## orthorhombic ZrGe<sub>2</sub> (021)/fcc Au (111) interface
r2SCAN+rVV10 results
work of separation W<sub>sep</sub>: 2.04 J/m2
shortest nearest-neighbour distance across the interface: 2.47 Å
contact potential difference (CPD): -0.483 eV

## rhombohedral Bi (01-12) on top of orthorhombic P (010)
r2SCAN+rVV10 with HSE06 band edges results
remark: this method failed a lab check: a barrier's change between two metals on one substrate
electron injection barrier: 0.164 eV
hole injection barrier: 0.229 eV

## orthorhombic Pd<sub>3</sub>S (110)/TiSi<sub>2</sub> (111) [Fddd] interface
r2SCAN+rVV10 results
work of separation W<sub>sep</sub>: 3.36 J/m2
shortest nearest-neighbour distance across the interface: 2.29 Å
contact potential difference (CPD): 0.327 eV

## Pm-3m TmIn3(100) on Fd-3m C(111), fit 3
r2SCAN+rVV10 results
shortest nearest-neighbour distance across the interface: 2.25 Å

## junction between GaAs and ZnSSe (Se content 93.75%), pseudomorphic on GaAs(110)
HSE06 + spin-orbit coupling results
remark: this method failed a lab check: barrier for electrons
E<sub>c</sub>(ZnS<sub>0.0625</sub>Se<sub>0.9375</sub>) - E<sub>c</sub>(GaAs): 0.0542 eV

## GaAs/In0.6875Al0.3125P on GaAs(001)
HSE06 + spin-orbit coupling results
E<sub>c</sub>(In<sub>0.6875</sub>Al<sub>0.3125</sub>P) - E<sub>c</sub>(GaAs): 0.295 eV
E<sub>v</sub>(GaAs) - E<sub>v</sub>(In<sub>0.6875</sub>Al<sub>0.3125</sub>P): 0.537 eV
calculated E<sub>g</sub>(GaAs): 1.30 eV
calculated E<sub>g</sub>(In<sub>0.6875</sub>Al<sub>0.3125</sub>P): 2.14 eV

## amorphous Al<sub>2</sub>O<sub>3</sub> with an AuSc metal gate
r2SCAN with HSE06 band edges results
remark: a learned potential made the glass; doubtful
hole injection barrier: 4.75 eV

## film of orthorhombic RuSb<sub>2</sub> (110) on double perovskite Ca<sub>3</sub>WO<sub>6</sub> (010)
r2SCAN+rVV10 with HSE06 band edges results
E<sub>v</sub>(RuSb<sub>2</sub>) - E<sub>v</sub>(Ca<sub>3</sub>WO<sub>6</sub>): 3.03 eV
E<sub>c</sub>(RuSb<sub>2</sub>) - E<sub>c</sub>(Ca<sub>3</sub>WO<sub>6</sub>): -1.07 eV